Calculated properties

Compound	Symmetry	Functional	Result
Rb2OsBr6 (rubidium osmium bromide)	No. 139	r2SCAN+rVV10 shifted to the HSE06 gap	ordinary refractive index at 589 nm 2.21; refractive index for 589 nm light polarised parallel to the c-axis 2.46
Fr2Be3S4	Ibam	r2SCAN shifted to the HSE06 gap	refractive index for 589 nm light polarised parallel to the a-axis 2.16; refractive index n_b at 589 nm 2.16; refractive index for 589 nm light polarised parallel to the c-axis 2.13